First-principles data

Ba$_8$In$_2$Ga in C2/m | r2SCAN | magnetisation: 0.025 T | spin polarisation at Fermi level: 81 %